crystal	symmetry	case	functional	remark	result
amorphous Si3N4 with 4.3 NH2 and 4.3 NH per nm²	-	reaction N-H* + HfI4 → N-HfI3* + HI, 1.16 nm² cell, gas at 10 Pa	transition-state theory on HSE06-D3(BJ)//r2SCAN+rVV10	r2SCAN+rVV10 missed its lab check on sticking probabilities; includes a surface proton's move; its edge-sharing tetrahedra may be unusually reactive; one patch of a glass that a learned potential made; other bonds change too; the adsorbed by-product has given its proton to another atom; the slab has a lower form	log10 of the site-normalized net reaction rate in s⁻¹ at 150 °C, with competing channels neglected -1.1; log10 of the site-normalized net reaction rate in s⁻¹ at 250 °C, with competing channels neglected 1.4; log10 of the site-normalized net reaction rate in s⁻¹ at 350 °C, with competing channels neglected 3.0; log10 of the site-normalized net reaction rate in s⁻¹ at 450 °C, with competing channels neglected 3.7
tetragonal P4mm PbTiO3(001) ferroelectric capacitor with Pt(001) electrodes under short-circuit boundary conditions	-	17 cation planes thick, ending in TiO2, fcc Pt strained to fit the film, abrupt single-domain model, with Zr in place of all the outermost cations at its top interface	r2SCAN+rVV10	not checked against measurements	areal energy difference ΔE/A (polarised up minus polarised down) -1.13 J/m2; top electrode (TE) bias at which neither polarisation direction is energetically favoured (first-order approximation) 0.58 V
Gd,Nb-codoped polar orthorhombic HfO2 (Pca2₁) with 3.12% Gd and 3.12% Nb on the cation sites	-	stress-free, one quasi-random Hf30GdNbO64 cell, single domain, axis 1 the long one and 3 along the polarization as counted from fluorite	DFT-PBEsol	not checked against measurements	stress-form piezoelectric constant (e33) -1.38 C/m2; stress-form piezoelectric constant (e31) -1.67 C/m2; stress-form piezoelectric constant (e32) -1.45 C/m2; stress-form piezoelectric constant (e15) -0.24 C/m2; stress-form piezoelectric constant (e24) 0.72 C/m2
clean TiN(100)	-	SiH2I2 adsorbed on a full inhibitor layer of butanethiol (bound by BuSH → C4H9S* + ½ H2; 5.6 per nm²), 1.78 nm² cell, gas at 10 Pa	transition-state theory on rev-vdW-DF2//r2SCAN+rVV10	not checked against measurements; the reference layer relaxed to a lower form; with estimated vibrations	log10 θeq of the intact molecule at 400 °C, neglecting reactions -11.9
clean Pt(111)	-	ordered monolayer of the thiol C8H18S (R-SH → RS* + ½ H2, R = octyl)	BEEF-vdW on rev-vdW-DF2 geometries	not checked against measurements; a small difference, which magnifies errors	reaction energy per additional molecule as coverage goes from 3.75 to 4.28 nm⁻² (negative if favourable) -1.0 eV; reaction energy per additional molecule as coverage goes from 4.28 to 5.00 nm⁻² (negative if favourable) -0.4 eV
amorphous SiO2 with 4.1 Si-CH3 per nm²	-	etch step (*O)3Si(CH3) + HF(g) + NH3(g) → (*O)3SiF + CH4(g) + NH3(g) (HF replacing CH3, with NH3 as the proton's relay), at the Si that starts bonded to O at 1.62, O at 1.64, O at 1.67 and C at 1.85 Å, whose 1.85 Å bond breaks, 1.45 nm² cell	r2SCAN+rVV10	one patch of a glass that a learned potential made; one site of one small amorphous model	barrier ZPE correction (referenced to the adsorbed initial state) -0.06 eV; zero-point correction to the barrier measured from the separated reactants 0.10 eV; E_coads(with ZPE) − E_coads(without ZPE) for both molecules before reaction 0.16 eV
alpha-Al2O3	R-3c	Ir on Al's site, charge 0	DFT-r2SCAN	-	mean QTAIM charge q(O) of 6 atoms 2.0 Å from the centre of the defect -1.48 e; Bader effective charge of an individual Al atom at a distance of 2.6 Å from the defect center 2.51 e; mean QTAIM charge q(Al) of 3 atoms 2.8 Å from the centre of the defect 2.51 e; mean QTAIM charge q(O) of 3 atoms 3.2 Å from the centre of the defect -1.67 e; mean QTAIM charge q(Al) of 2 atoms 3.3 Å from the centre of the defect 2.51 e
hydroxylated monoclinic ZrO2(-111), with 4.5 bridging OH per nm²	-	MoCl5 adsorbed on a full inhibitor layer of butanethiol (bound by BuSH + OH* → C4H9S* + H2O; 3.0 per nm²), 1.33 nm² cell	transition-state theory on r2SCAN+rVV10	not checked against measurements; with estimated vibrations	activation energy of non-dissociative desorption at 400 °C (Arrhenius) 2.22 eV; log10 of the pre-exponential for desorption of the adsorbed molecule without reaction, in s⁻¹, at 400 °C 17.8; 250 °C rate constant for desorption as the intact molecule, as log10(k/s⁻¹) -3.7; 400 °C rate constant for desorption as the intact molecule, as log10(k/s⁻¹) 1.1; 550 °C rate constant for desorption as the intact molecule, as log10(k/s⁻¹) 4.1
cubic Ir	Fm-3m, No. 225	free-standing (110) slab, 1.36 nm thick,, 10 atomic layers, 300 K, current along [1-10]	DFT-r2SCAN	not checked against measurements	ballistic-limit G/W 27.0 G₀/nm; ballistic conductance per unit area 1.54 ×10¹⁵ S/m²; ratio of ballistic conductance per cross-sectional area to that of the bulk 0.766; conductivity relative to bulk at the same constant relaxation time 0.524
Mo((CH3)3CN)(N(CH3)2)2 adsorbed on Mo(110) precovered with 9.1 O per nm²	-	1.75 nm² cell	rev-vdW-DF2	-	minimum Mo(ads)-Mo(surf) bond distance 2.48 Å; minimum bond length from adsorbed-species carbon to surface molybdenum 2.63 Å; minimum bond length from adsorbed-species hydrogen to surface molybdenum 2.16 Å; minimum bond length from adsorbed-species nitrogen to surface molybdenum 2.16 Å; r_max(C–C), adsorbate-internal bonds 1.54 Å; maximum Mo-N bond length within the adsorbate 2.14 Å
gas-phase reaction Mn(CF3)(CO)5 → Mn(CF3)(CO)4 + CO	-	-	r2SCAN-D4//PBE0-D3(BJ)	this method missed its lab check	bond-breaking enthalpy at 298 K 161.5 kJ mol⁻¹
gaseous ZnEt(SH)	-	name: ethyl(sulfanyl)zinc	ωB97M-V//ωB97X-D3(BJ)	-	ΔE_relax (cation, neutral geometry → cation geometry) -0.30 eV
Si2H6* → SiH3SiH2* + H* on Mo-precovered, Si-terminated tetragonal MoSi2(112) (19.4 Mo/nm²)	-	1.24 nm² cell	RPBE//rev-vdW-DF2	the surface itself rearranges; the layer rearranges into a lower form than its reference; only an estimate, as no saddle converged; it binds differently on the clean surface	TS energy shift, covered minus clean surface, gas-referenced -3.32 eV
θ-TaN	-	O–vacancy defect pair (O_N–Vac_N), in the lowest form on its migration path	RPBE	a rival form or path lies close; not checked against measurements	lowest principal value of the force dipole tensor (positive when it dilates the crystal) -0.2 eV; intermediate eigenvalue of the elastic dipole tensor (positive for lattice expansion) -0.2 eV; P1 (elastic dipole principal values ordered P1 ≥ P2 ≥ P3, positive for dilatation of the crystal) 4.1 eV
bare Co(0001)	-	ordered monolayer of the carboxylic acid C3H6O2 (R-COOH → RCOO* + ½ H2, R = ethyl), 3.81 molecules per nm², 1 per cell	rev-vdW-DF2	this kind of calculation missed its lab check	film thickness from the topmost atom of the uncoated substrate to the topmost atom of the monolayer, ignoring hydrogen 4.3 Å
amorphous In-Zn mixed oxide with a molar In-to-Zn ratio of 1:3	-	O atom (bonded to 1 In and 3 Zn at 1.93 to 2.15 Å), defect-free, quenched sample 1	LAK on r2SCAN geometries	such values missed their lab check; a learned potential made the glass	C_Q (e²qQ/h) of ¹⁷O 1.66 MHz
monoclinic Ga2O3	-	N–N defect pair (N_O–N_O), charge +2, on the O site with 3 Ga at 1.84 to 1.94 Å, atom: N with 1 N at 1.25 Å and 2 Ga at 1.99 to 2.18 Å, part of the defect	r2SCAN ΔSCF	such values missed their lab check	initial-state component of the N 1s XPS chemical shift, referenced to nitrogen substituting for oxygen in the -1 charge state 4.90 eV
bromine transfer to the surface (TiBr4* → TiBr3* + Br*) on Si-terminated C54-TiSi2(111) with an initial Cl adatom density of 10.3 nm⁻²	-	1.36 nm² cell	rev-vdW-DF2	this method missed its lab check on clean surfaces' barriers; the layer has a lower arrangement that the search missed; the saddle has no imaginary mode on a rigid slab; the surface itself rearranges; counts from the reactant's rearranged layer; the top may be too high, as its layer is in a higher form than the reactant's; may include a further rebuilding of the surface	TS energy vs. gas-phase reactant 0.58 eV
HF-assisted hydrolysis of the Si–O bond in the SiO2 cluster model Si(OSiH3)2F-OSiH3 in aqueous solution	-	3 further explicit waters, etchant at 1 mol/L, associative path	PBE0-D3(BJ)/SMD//B3LYP-D4	this method missed its lab check; the change with temperature is unreliable	log10(k_Eyring/s⁻¹) per bond at 80 °C with 1 mol/L etchant 0.7
monoclinic ZrHfO4	Pc, No. 7	Zr vacancy defect, polar orthorhombic phase, Hf and Zr in alternate (001) planes, charge -3, spin 1/2, about C1 symmetry, nucleus: Zr with 7 O at 2.03 to 2.28 Å, 3.2 Å from the atom with the most spin	DFT-HSE06	this charge is never the stable one; the isotropic part is numerically unsure by about 3 MHz; the isotropic part lacks core polarization	isotropic hyperfine parameter a for zirconium-91 1.82 MHz
gas-phase reaction e + Ga(OH) → Ga⁺ + OH + 2e	-	-	B2GP-PLYP-D3(BJ)//ωB97X-D3(BJ)	not checked against measurements	thermodynamic energy threshold E_thr at 0 K 10.65 eV
COOH adsorbed on the ScSi (010) face terminated by scandium and silicon (c axis shortest, b axis longest)	-	-	RPBE//rev-vdW-DF2	the same calculation in rev-vdW-DF2 missed its lab check; the program warned about an electronic state	formation energy (gas-phase references: H2O, CH4, H2) 1.24 eV
the gas-phase abstraction HfCl4 + H → HfCl3 + HCl	-	-	PBE0-D3(BJ)//ωB97X-D3(BJ)	the same calculation in ωB97M-V missed its lab check on transition metals' reaction enthalpies; strong spin-orbit coupling is left out	ΔrH(298 K) 71.6 kJ mol⁻¹
orthorhombic AgBa	Pnma, No. 62	r2SCAN structure, axes b < c < a	DFT-HSE06	-	(ρ₀λ)_a, constant mean free path 29.0 ×10⁻¹⁶ Ω m²; ρ₀λ product along b (constant mean free path approximation) 24.0 ×10⁻¹⁶ Ω m²; ρλ along the c axis at constant λ 31.0 ×10⁻¹⁶ Ω m²; resistivity × mean free path (constant MFP, based on direction-averaged conductivity) 27.7 ×10⁻¹⁶ Ω m²
a-InGaZnO (In:Ga:Zn = 1:2:1)	-	O atom (bonded to 3 Ga at 1.88 to 1.98 Å), defect-free, quenched sample 1	LAK on r2SCAN geometries	such values missed their lab check; a learned potential made the glass	C_Q (e²qQ/h) of ¹⁷O 4.67 MHz
addition of neutral C2H4O2 to [Ge(OH)4] yielding [Ge(C2H3O2)(OH)3(H2O)] in aqueous medium	-	ligand, in any protonation state: acetate	ωB97M-V/C-PCM//B3LYP-D4 with no outer waters	not checked against measurements, and ωB97M-V/SMD's mean absolute error on binding constants is 8.1 log units	decimal logarithm of the equilibrium constant K at 25 °C -5.1
Si(111) with one H bonded to every outermost Si atom	-	etch step (*Si)SiF3 + HF(g) → *SiH + SiF4(g) (HF breaking the last Si-Si back bond), 1.15 nm² cell	RPBE//r2SCAN+rVV10	not checked against measurements	adsorption energy of the reactant in the initial state, negative when bound -0.03 eV; reaction energy from the separated reactants to the separated products -1.27 eV; reaction energy from the separated reactants to the adsorbed products, before desorption -1.22 eV; energy change on desorption of the gaseous product -0.05 eV
isolated H⁰–Y⁰ atom pair	-	lowest electronic state found, classical scattering by the repulsive part of the potential, H striking Y at rest, by laboratory energy	scalar-relativistic r2SCAN	not checked against measurements	nuclear stopping cross section at 101 eV 2.50 eV Å²; nuclear stopping cross section at 303 eV 3.31 eV Å²; nuclear stopping cross section at 1011 eV 3.60 eV Å²; nuclear stopping cross section at 3034 eV 3.41 eV Å²
CoAl(001)/BaTiO3(001)/CoAl(001) capacitor (P4mm film, Co-terminated electrodes) under short-circuit boundary conditions	-	16 cation planes thick, ending in TiO2 below and BaO above, CsCl-type CoAl strained to fit the film, abrupt single-domain model, polarized away from the top interface, planes counted from the interface that the polarization points away from	r2SCAN+rVV10	not checked against measurements	DOS at the Fermi level in cation layer 1 0.019 per eV per cation; DOS at the Fermi level in cation layer 2 0.023 per eV per cation; DOS at the Fermi level in cation layer 3 0.0010 per eV per cation; DOS at the Fermi level in cation layer 4 0.0011 per eV per cation; DOS at the Fermi level in cation layer 5 1.9e-05 per eV per cation; DOS at the Fermi level in cation layer 6 0.00012 per eV per cation
acid dissociation [RuO(H2O)5]²⁺ ⇌ [Ru(OH)3(H2O)3]⁺ + H⁺ in water	-	-	LC-ωPBE-D3(BJ)/SMD//B3LYP-D4 with no outer waters and a literature proton hydration energy	the same calculation in ωB97M-V/SMD missed its lab check; the method's mean absolute error on like measurements is 4.1 log units	pKa value at 25 °C -1.9
cubic IrLaSi	P213, No. 198	r2SCAN structure	LAK	-	vF (Fermi-surface average) 4.59 ×10⁵ m/s
Zr(NEtMe)4 adsorbed on bare Cu(111)	-	coverage 0.67 per nm², intact	rev-vdW-DF2	the same calculation in r2SCAN+rVV10 missed its lab check	adsorbate binding energy Eb (more negative = stronger binding) -1.51 eV